| Crystal | Space group | Case | Functional | Remark | Result |
|---|---|---|---|---|---|
| NbTi2Mo3N6 | P3m1, trigonal | under 5 GPa | r2SCAN meta-GGA | - | cell volume per atom 10 Å3/atom |
| ordered Zr0.6Ti0.4O2 | C2/m, monoclinic | - | DFT-LDA | doubtful | me* 2.27 m₀ |
| Ti2Ga2SnGe | P4mm | -3.6% biaxial strain in the (001) plane | DFT (PBEsol) | - | calculated band-gap energy 0.0 eV |
| ordered Ge0.75Si0.25 | P3m1, trigonal | biaxially strained by -4.5% in the (0001) plane | Tersoff (force field) | - | strain-induced change in total energy 56.85 meV atom⁻¹; average in-plane stress (σxx + σyy)/2 (tensile > 0) -9.783 GPa |